## monoclinic Zr9O2N4 in C2/m, no. 12
r2SCAN results
K_0: 188 GPa

## rhombohedral La2N(10-17) slab in R-3m, no. 166
r2SCAN+rVV10 results
γ_surf: 0.8 J/m^2

## orthorhombic Co7Ge(001) slab in Pmm2, no. 25
r2SCAN results
γ_surf: 1.9 J/m^2

## orthorhombic CaTi2O5(101) slab in Pmmn, no. 59
r2SCAN results
γ_surf: 1.0 J/m^2

## rhombohedral Zn4Se3S in R3m, no. 160
r2SCAN results
K_0: 68 GPa

## triclinic MgZr7Ta8C16 in P-1, no. 2
r2SCAN results
K_0: 274 GPa

## tetragonal KInSe2(101) slab in I-42d, no. 122
r2SCAN results
γ_surf: 0.3 J/m^2

## monoclinic Ba2LaNbO6 in C2/m, no. 12
r2SCAN results
formation energy per atom: -3.3 eV per atom

## monoclinic BaSr(O2)2 in C2/m, no. 12
r2SCAN0 results
formation energy per atom: -2.0 eV per atom

## hexagonal Ca3Bi2Sb in P63/mcm, no. 193
r2SCAN+rVV10 results
shear elastic modulus: 19 GPa
E: 50 GPa

## SrSi2 in Pnma
r2SCAN+rVV10 results
density ρ: 3.12 g/cm3
energy relative to the most stable decomposition products: 43 meV/atom
atomisation energy per atom: 4.26 eV per atom
measured: SrSi2 (phase not stated): density = 3.35 g/cm³ (cubic)

## triclinic CaLaFeWO6 in P1, no. 1
r2SCAN+U results
K_0: 152 GPa

## monoclinic Pb2MnTeO6 in C2/m, no. 12, neutral oxygen vacancy (V_O)
r2SCAN+U results
ΔM_tot per vacancy: 0.00 μ_B

## monoclinic Cd2Si2As3P in C2, no. 5
r2SCAN+rVV10 results
formation energy per atom: -0.2 eV per atom

## trigonal HfMo2O8(0001) slab in P-3m1, no. 164
the study of adsorption in HSE06+D4 (starting from r2SCAN's structures) results
adsorption energy E_ads of OH calculated using HSE06 with the D4 dispersion correction: 2.69 eV

## orthorhombic Hf4BN2 in Cmcm, no. 63
PBEsol results
density ρ: 13.38 g/cm3
energy relative to the most stable decomposition products: 52 meV/atom
density of states at the Fermi energy: 0.31 per eV per atom